Computed values

Crystal  Space group  Functional  Remark  Result
tetragonal AgCsPo  P4/nmm, No. 129  r²SCAN  without LO-TO splitting  highest zone-center phonon 86 cm⁻¹
orthorhombic AlAu  Pnma, No. 62  r²SCAN  -  density of states within about 0.2 eV of the Fermi level 0.223 states/eV per atom